Simulation summary

SrMgAg₄Sn₂ (#166) by WC (remark: doubtful: it includes the strain energy of another functional's geometry) => enthalpy of formation -0.25 eV per atom
Y₂InGa₂N₅ (#107) by WC (remark: doubtful: it includes the strain energy of another functional's geometry) => enthalpy of formation -0.71 eV per atom
LaNbS₄ (#88) by PBEsol0 => calculated minimum vertical band gap 2.804 eV
C₂₀H₂₀S₂ (#2), under 2 GPa pressure by r²SCAN+D3(BJ) => unit cell dimension a 4.308 angstrom, unit-cell edge length b 7.560 angstrom, lattice parameter c 10.80 angstrom, theoretical density 1.554 g/cm³, mean nearest-neighbour (NN) spacing 1.174 angstrom, shortest H nearest-neighbour distance 1.079 angstrom
HfMo₃C₂N₂ (#12) by LDA => electronic density of states near the Fermi level (within about 0.2 eV) 0.264 states/eV per atom
VCrMoMn (#131) by SevenNet-l3i5 (machine-learned potential) => enthalpy of formation -0.06 eV per atom
Sr3FeNb2O9 (P-3m1) by r²SCAN+rVV10 => total magnetic moment per atom 0.27 Bohr magnetons per atom
Gd₂Rh₃Al (#166) by MACE-MPA-0 (machine-learned potential) => enthalpy of formation -0.89 eV per atom
ZrTiCo2 (Fm-3m), -0.8% biaxial strain in the (111) plane by r2SCAN => calculated band gap Eg 0.00 eV
TlSe-type In₀.₅Ga₀.₅Se, biaxial ε∥ = +3.6%, (001) plane by PBEsol => E(ε) − E(0) 11.09 meV atom⁻¹, average in-plane stress (σxx + σyy)/2 (tensile > 0) 1.871 GPa
CsGeO₆Cl (#149) by MS2 (remark: doubtful: it includes the strain energy of another functional's geometry) => enthalpy of formation -0.48 eV per atom
C₁₀H₂I₂O₂S₂ (#14), under 3 GPa pressure by r²SCAN+D3(BJ) => calculated minimum vertical band gap 0.652 eV
Ti₂NbAl₉ (#12) by PBEsol => enthalpy of formation -0.42 eV per atom
GdCu₂ (#74) by r2SCAN => total magnetic moment per atom 2.49 Bohr magnetons per atom
ordered NiSe₁.₅S₀.₅ (#12), C2/m ordered phase, 42% dissimilar pairs by rev-vdW-DF2 => enthalpy of formation -0.33 eV per atom
HfZrCo₂B₆ (#12) by MACE-MPA-0 (machine-learned potential) => lowest optical-branch frequency at the BZ center (negative for an imaginary mode) 106.2 cm⁻¹